Computed values

pyrochlore KOs2O6 was studied in r2SCAN, where its quadrupole coupling size (O) equals 4.44 MHz and its highest NQR line (O) equals 1.31 MHz.
Ga2CrVO6 (space group R3, #146) was studied in r2SCAN+U shifted to the HSE06 gap, where its onset of direct absorption at 1 per μm equals 3.14 eV, its calculated onset above band gap equals 0.03 eV, its onset of direct absorption at 10 per μm equals 4.43 eV, its direct absorption at 589 nm equals 0.00 per μm and its efficiency of an ideal solar cell 0.5 μm thick by direct absorption equals 2.3 %.
Sr2AuSb2 (space group C2/m, #12) was studied in r2SCAN+rVV10, where its states at the Fermi level equals 0.067 per eV per atom.
Within r2SCAN, the 151Eu Mössbauer effect in Eu3O4Br (space group Cmcm, #63) is found to have a mean isomer shift against EuF3 of 1.4 mm/s.